Simulation summary

Compound, Symmetry, System, Theory, Remark, Result
clean C54 TiSi2(001) surface, -, "O atom (bonded to C, and to Si and Ti of the surface) of intact adsorbed HCOOH, areal coverage of 0.64 per square nanometer", r2SCAN on r2SCAN+rVV10 geometries, "the thin slab distorts; the surface is metastable, as it has a lower form", "net Bader charge of the oxygen atom in the ground state -1.36 e; QTAIM charge of O in the presence of the core hole, including the hole's charge -0.83 e; Bader electrons gained by the adsorbate upon core-hole creation (overestimates the charge transfer) 0.44"
the gas-phase dissociative electron attachment e⁻ + ZnCl2(py) → ZnCl(py)⁻ (as loosely held pieces) + Cl, -, py: pyridine, PBE0-D3(BJ)//ωB97X-D3(BJ), not checked against measurements, 0 K thermochemical threshold energy 2.97 eV
"H2 on the Ge(100)-(2×1):Cl surface, one Cl on every dimer atom", -, 0.78 intact molecules per nm², HSE06-D3//r2SCAN+rVV10, not checked against measurements, adsorption energy E_ads (negative = exothermic) -0.06 eV
amorphous indium-zinc oxide (1:1 In:Zn), -, "In atom (neighbours O at 2.10, 2.11, 2.13, 2.32 and 2.53 Å; nearest metal Zn at 3.10 Å; 2.11 Å from the defect) at an O vacancy (charge +1; the missing O was bonded to 1 In and 2 Zn; nearest metals Zn at 1.7 Å, Zn at 1.9 Å, In at 2.1 Å, Zn at 3.4 Å and Zn at 3.5 Å)", HSE06 on r2SCAN geometries, a learned potential made the glass; this form is never the stable one in HSE06, s-like net spin within the atom's PAW radius 0.015 electrons; spin-up minus spin-down p occupancy of the atom's PAW sphere 0.023 electrons; d contribution to the atomic spin moment inside the PAW sphere 0.008 electrons
reaction Ru(C2H5)Cp(CO)2(g) + 8 O2(g) → Ru(s) + 9 CO2(g) + 5 H2(g), -, -, CCSD(T) with measured sublimation enthalpies, -, ΔHr at 298 K -34.50 eV
wurtzite-type AlN with zinc substituted on 8.33% and zirconium on 8.33% of the cation sites, -, "stress-free, single Al40Zn4Zr4N48 special quasirandom structure, collective polarization reversal through the hexagonal-BN-like intermediate", r2SCAN, the same calculation in r2SCAN+rVV10 missed its lab check; real films switch at far lower fields, "intrinsic coercive field from the maximum slope of the switching path, forward 25.7 MV/cm; Ec (intrinsic, max. path slope, backward) 25.6 MV/cm"
"yttrium-doped Hf0.5Zr0.5O2 in the polar Pca2_1 phase, Y on 6.25% of cation sites with compensating V_O on 1.56% of O sites", -, "(001) film, equibiaxial strain +2%, one SQS realization, cell contents Hf15Zr15Y2O63", r2SCAN+rVV10, -, V per cation 34.81 Å3; average polar anion displacement relative to the fluorite structure 0.251 Å; mean of the two in-plane normal stresses (positive in tension) 8.0 GPa
amorphous SiO2 with 4.1×10¹⁴ OH/cm², -, "reaction O-SiH2(NEt2)* → O-SiH2(NHEt)* + CH2=CH2 (alkene elimination; following O-H* + SiH2(NEt2)2 → O-SiH2(NEt2)* + HNEt2; the grafted Si is bonded to one O of the surface), periodic surface cell, 1.45 nm²", transition-state theory on rev-vdW-DF2//r2SCAN+rVV10, not checked against measurements; one patch of a glass that a learned potential made, "log10 of the rate coefficient for crossing the barrier, in s⁻¹, at 100 °C -10.0; log10 of the rate coefficient for crossing the barrier, in s⁻¹, at 200 °C -5.1; log10 of the rate coefficient for crossing the barrier, in s⁻¹, at 300 °C -1.9; log10 of the rate coefficient for crossing the barrier, in s⁻¹, at 400 °C 0.4"
am-InGaZnO4, -, "O atom (bonded to 2 Ga and 1 Zn; 3.15 Å from the defect) at interstitial H (charge -1; as H on metal; nearest metals Ga at 1.6 Å, Zn at 1.8 Å, Zn at 2.9 Å, Zn at 3.2 Å and Zn at 3.3 Å)", r2SCAN, "not checked against measurements; a learned potential made the glass; the structure isn't a minimum in HSE06; usually not the lowest form at this charge; without the cell's charged background, about 0.2 eV higher per unit of positive charge; with the core hole its sign may differ", "initial-state O 1s core-level binding energy shift relative to the O average in the defect-free film -0.32 eV; O 1s BE shift (initial state only, same atom, defective minus pristine) -0.04 eV"
gas-phase dissociative ionization e⁻ + InBr3(thf) → InBr3 + THF⁺ + 2 e⁻, -, thf: tetrahydrofuran, r2SCAN-D4//ωB97X-D3(BJ), not checked against measurements, 0 K thermochemical threshold energy 10.00 eV
gaseous BH3, -, name: borane, ωB97M-V//ωB97X-D3(BJ), -, energy change on structural relaxation of the cation after vertical ionization -1.19 eV
clean CoSi2(111) with the surface stacking sequence Si/Co/Si, -, "C atom (in CO; bonded to O, and to Co of the surface) of reacted W(CO)6 (split into C5O5W (on Co and Si) and CO (on Co)), areal coverage of 0.91 per square nanometer", PBEsol ΔSCF on r2SCAN+rVV10 geometries, "its lab check passed, but had no case like this; other products may be lower", "binding energy of the C 1s photoemission line (zero at the Fermi level, calibrated using one measured line) 286.04 eV"
H-passivated Si(001)-2×1, -, "reaction GeH3(g) + H* → GeH4(g) (abstraction by a radical) at a surface Si atom, slab area 2.36 nm² per cell", HSE06-D3(BJ)//r2SCAN+rVV10, "its k-points omit Γ, so the gap may be too wide", "calculated thin-slab band gap including surface states before the reaction 2.41 eV; position of the slab's highest filled level on the vacuum scale prior to the reaction step -5.62 eV; vacuum-referenced LUMO level of the slab prior to the reaction -3.21 eV; calculated E_gap (thin slab, incl. surface states, TS) 1.64 eV; calculated final-state band gap Eg of the thin slab (with surface states, without any gas-phase product) 1.57 eV; post-reaction HOMO level of the slab relative to E_vac (any gaseous by-product removed) -5.32 eV"
gas-phase dissociative electron attachment e⁻ + GaMe2I → GaMe2 + I⁻, -, -, CCSD(T)//ωB97X-D3(BJ), not checked against measurements, 0 K thermochemical threshold energy 0.48 eV
bare (110) face of GaAs, -, "surface Ga atom (bonded to 3 As, and to O of the adsorbate; 0.5 Å below the adsorbate-free surface's top heavy atom) beside intact adsorbed EtOH, areal coverage of 0.74 per square nanometer", r2SCAN on r2SCAN+rVV10 geometries, -, "net Bader charge of the gallium atom in the ground state 0.85 e; QTAIM charge of Ga in the presence of the core hole, including the hole's charge 0.82 e"
"hydroxylated monoclinic HfO2(-111), with 2.3 terminal OH, 2.3 bridging OH and 2.3 H2O per nm²", -, "band of the free O-H stretch of hydrogen-bonded OH2 bonded to Hf (3 modes per cell), 1.3 nm² cell", r2SCAN+rVV10, not checked against measurements, IIR per cell (E ⊥ surface) 0.1 km/mol
YAG (Y3Al5O12), Ia-3d, "Mg on Al's site, on the 16a site with 6 O neighbours at a mean 1.92 Å", r2SCAN, -, "net atomic charge of Mg from Bader analysis, defect charge state +1 1.75 e; net atomic charge of Mg from Bader analysis, defect charge state -1 1.76 e"
amorphous In-Ga-Zn oxide (In:Ga:Zn = 10:1:1), -, "O atom (bonded to 3 In; 3.79 Å from the defect) at interstitial H (charge -1; as H on metal; nearest metals In at 1.8 Å, In at 2.7 Å, In at 2.7 Å, In at 3.1 Å and In at 3.1 Å)", r2SCAN, "not checked against measurements; a learned potential made the glass; usually not the lowest form at this charge; without the cell's charged background, about 0.2 eV higher per unit of positive charge; with the core hole its sign may differ", "initial-state O 1s core-level binding energy shift relative to the O average in the defect-free film 0.10 eV; O 1s BE shift (initial state only, same atom, defective minus pristine) -0.03 eV"
H3O⁺-promoted hydrolysis of the Si–N bond of the Si3N4 model cluster Si(NH2)F2-NHSiH3 in water, -, "microsolvated by 3 extra waters, 1 mol/L etchant, associative route", ωB97M-V/SMD//B3LYP-D4, this method missed its lab check, "relative Gibbs energy of the pre-reactive complex (25 °C, separated reactants as zero) 30.9 kJ mol⁻¹; ΔG_TS1 relative to the sum of the isolated reactants (Si–O bond making, T = 25 °C) 37.6 kJ mol⁻¹; G_rel of the 1st intermediate (adduct, T = 25 °C, referenced to separated reactants) -9.1 kJ mol⁻¹; relative Gibbs energy of the adduct INT2 (25 °C, separated reactants as zero) -9.2 kJ mol⁻¹; relative free energy of TS3 (2 H transfers, 25 °C, isolated reactants = 0) -0.1 kJ mol⁻¹; ΔG(separated reactants → adduct IM3) at 25 °C -36.8 kJ mol⁻¹"
gaseous SnCl2Br⁻, -, "singlet, anion of: bromodichlorotin", ωB97X-D3(BJ), -, net atomic charge of tin in the Hirshfeld scheme 0.15 e; net charge on each Cl atom from Hirshfeld population analysis -0.38 e; net atomic charge of bromine in the Hirshfeld scheme -0.39 e
(100) surface of β-ZrF4 with one ZrF4 unit added, -, "reaction Zr* + F* + H(Me2amd)(g) → Zr(Me2amd)* + HF(g) (Me2amd = N,N'-dimethylacetamidinate) at the added Zr atom (originally bonded to 6 F), 1.54 nm^2 surface supercell", rev-vdW-DF2//r2SCAN+rVV10, not checked against measurements, ΔE_uptake of the ligand -0.38 eV
"Zn at the Rh/β-Si3N4 coincidence phase boundary, (111) plane of Rh against (0001) plane of β-Si3N4", -, "one solute atom per 1.56 nm², with Si3N4 strained 2% and 2% to fit a 25:3 surface-cell match at 30° rotation", r2SCAN, "not checked against measurements; an idealized interface, with no sites tried inside the Si3N4", "impurity segregation energy from substitutional solution in bulk rhodium, energetically most favourable site (negative if bound) -0.54 eV"
hydroxylated α-Al2O3(0001) (15.3 bridging OH per nm²) with adsorbed Cl2, -, 0.73 intact molecules per nm², r2SCAN+rVV10, -, "shortest bond from adsorbate Cl to surface O 2.29 Å; min. d(H···Cl), H-bond with surface O-H as the donor 2.57 Å; maximum change in Cl–Cl bond length upon adsorption 0.098 Å"
aqueous-phase [TiCl3(H2O)3]+, -, "oct., spin mult. 1", B3LYP-D4/C-PCM with no outer waters, -, O–H distance for the bond involving the most positive hydrogen atom 0.974 Å; ZPE correction 204.9 kJ mol⁻¹; CN(Ti) 6
orthorhombic hafnium disilicide, Cmcm, stoichiometric composition, r2SCAN + transition-state theory with r2SCAN vibrations, this method missed its lab check on diffusion in compounds; a lower path may exist, "activation energy for net-transport (non-tracer) diffusion of Hf along the c axis at 300 °C 3.88 eV; log₁₀(Dc / cm² s⁻¹) for net Hf transport at 100 °C (non-tracer) -53.3; log₁₀(Dc / cm² s⁻¹) for net Hf transport at 300 °C (non-tracer) -35.0; log₁₀(Dc / cm² s⁻¹) for net Hf transport at 400 °C (non-tracer) -29.9; Arrhenius pre-exponential term for net Hf transport diffusivity along [001], not tracer diffusivity 0.1 cm²/s; activation volume ΔV* of the net-transport diffusion coefficient of Hf along c (not the tracer coefficient) 1.45 atomic volumes"
bare Co(0001), -, "surface Co atom (bonded to 9 Co, and to O of the adsorbate; 0.2 Å above the adsorbate-free surface's top heavy atom) beside intact adsorbed EtOH, coverage 1.19 per nm²", r2SCAN ΔSCF on r2SCAN+rVV10 geometries, "its calibration, in a metal, may not carry over; about the mean of a spin-split line", "binding energy of the Co 2p3/2 photoemission line (zero at the Fermi level, calibrated using one measured line) 778.32 eV"
Al3Sc, Pm-3m, "free-standing 0.47 nm thick (111) film, 2 atomic layers, 300 K, current along [10-1]", PBEsol on rescaled r2SCAN geometries, not checked against measurements, conductance per unit width in the ballistic limit (Fermi energy shifted by -0.2 eV) 5.79 G₀/nm; conductance per unit width in the ballistic limit (Fermi energy shifted by -0.1 eV) 5.37 G₀/nm; conductance per unit width in the ballistic limit (Fermi energy shifted by +0.1 eV) 4.96 G₀/nm; conductance per unit width in the ballistic limit (Fermi energy shifted by +0.2 eV) 4.55 G₀/nm
gas-phase ligand exchange Ru(acac)2(CO)2 + Si2H6 → RuH(acac)(CO)2 + CH3C(O)CHC(CH3)OSiH2SiH3, -, acac: acetylacetonate, transition-state theory with Eckart tunneling on r2SCAN-D4//ωB97X-D3(BJ), "not checked against measurements; part of the path wasn't followed, so the barrier may be higher", common logarithm of the high-pressure limiting rate coefficient in cm³ molecule⁻¹ s⁻¹ at 100 °C -31.3; common logarithm of the high-pressure limiting rate coefficient in cm³ molecule⁻¹ s⁻¹ at 200 °C -27.7; common logarithm of the high-pressure limiting rate coefficient in cm³ molecule⁻¹ s⁻¹ at 300 °C -25.4; common logarithm of the high-pressure limiting rate coefficient in cm³ molecule⁻¹ s⁻¹ at 400 °C -23.8
gas-phase reaction HfCl4 → HfCl3 + Cl, -, -, PBE0-D3(BJ), -, "Hf-L bond length in the reactant (L = leaving ligand, bound through Cl) 2.302 Å; total Wiberg-Mayer bond order to the leaving ligand 1.08; relaxed force constant of the dissociating bond 263 N/m; net Bader charge on the leaving group in the reactant -0.61 e; vertical electronic dissociation energy (unrelaxed fragments) 531 kJ mol⁻¹"
an O vacancy near the interface of amorphous Al2O3 on amorphous InGa3Zn2O8, -, "1.3 Å into the amorphous Al2O3 from interface 2, total charge +2, reaction: H in the O vacancy + H on a nearby anion → the vacancy + H2", HISS, one path at one site in one model; the reactants have a lower arrangement; not checked against measurements, energy barrier from the initial state to the transition state 0.89 eV; reaction energy ΔEr (EFS − EIS) 0.41 eV
the reaction Ta(NH2)Br4* + H* → Ta(NH2)Br3* + HBr* on N-terminated ε-TaN(10-11), -, -, rev-vdW-DF2, a reactant or product has no intact minimum, "dTS(Ta-Br), breaking bond 4.05 Å; Br–H distance in the transition state, forming bond 1.48 Å; TS imaginary mode frequency with a frozen slab (absolute value) 105 1/cm; q_Bader(ads) at the TS -0.51 e"
a-Si3N4 with 4.3 NH2/nm² and 4.3 NH/nm², -, "inhibitor layer of isopropanol (bound by iPrOH → C3H7O* + H*, opening a bond of the surface), simulation cell cross-section 1.16 nm²", rev-vdW-DF2//r2SCAN+rVV10, r2SCAN+rVV10 missed its lab check on layers' densities and losses; one more molecule would fit; one patch of a glass that a learned potential made; sensitive to the site; the slab has a lower form; this layer may not form, mean reaction energy of the molecules added between 0.9 and 1.7 per nm² -1.37 eV; mean reaction energy of the molecules added between 1.7 and 2.6 per nm² -0.68 eV